Calculated properties

Compound  Space group  Case  Theory  Remark  Result  measured
(100)-oriented tetragonal SnSi2Ge3 surface  #119  film thickness: 8.1 Å, termination: H  PBE  -  ionization potential 4.34 eV  -
YNbO4  P2/c  (001) surface, 5.3 Å film  PBEsol  -  surface energy 0.94 J/m2  -
(010)-oriented orthorhombic SnSiO4 surface  #65  16.1-Å-thick slab  PBE  -  electron affinity 5.60 eV  -
(001)-oriented monoclinic WGeSi surface  #12  6.0-Å-thick slab  PBEsol  -  density of states within about 0.2 eV of the Fermi level 0.640 states/eV per atom  -
(110)-oriented bcc Fe surface  -  3.9-Å-thick slab  LDA  doubtful: it includes the strain energy of another functional's geometry  surface energy 3.17 J/m2  Fe (Im-3m): mean surface energy 2 J/m²
MgCuAl2  Cmcm  (001) surface, 3.5 Å film  PBEsol  -  work function 4.11 eV  -
(11-20)-oriented trigonal Li2SnN2 surface  #164  9.8-Å-thick slab  r2SCAN  -  ionization potential 4.50 eV  -
hexagonal Mg14AgSb  #187  V_Mg[0] (next to 10 Mg and 2 Sb), periodic cell with 32 atoms  r2SCAN  -  mean outward shift of the defect site's first shell of neighbours -0.044 Å; largest shift of a host atom 0.127 Å  -
Pt2Ni3  -  slab cut parallel to the (100) plane, t_film ≈ 8 Å, surface ∥ parent {211}_cubic  LDA  -  magnetic moment 0.58 μB/atom  -
cubic Zr4Ni2N  #227  Ti_Zr (6-fold site), site fraction 1/16  MACE-MPA-0 (machine-learned potential)  -  substitution energy 0.02 eV  -
trigonal Ti2VCN2  #156  -  SevenNet-l3i5 (machine-learned potential)  -  volume 9.4 Å³/atom  -
(010)-oriented monoclinic InGa4AlN6 surface  #8  9.8-Å-thick slab  LDA  -  theoretical band gap 1.82 eV  -
trigonal PbZnSSe  #156  Bi_Pb (4-fold site), site fraction 1/8  r2SCAN  doubtful: the moment doesn't fit the electron count, so bands are partly filled on this k-mesh  net spin moment of the cell 0.556 μB; largest spin moment on one atom 0.064 μB  -
Bi3Sb3SeS2Te6  -  atomically thin sheet  LDA  doubtful  electron affinity 4.34 eV  -
(101)-oriented tetragonal Nd2SbO2 surface  #139  3.8-Å-thick slab  PBE  -  work function 3.49 eV  -
rhombohedral TiNbRu4Al2  #166  -  PBEsol  -  density of states within about 0.4 eV of the Fermi level 0.463 states/eV per atom  -